Simulation summary

crystal & symmetry & method & volume [Å³/atom] \\
\hline
MoPt & #51 & DFT (LDA) & 15 \\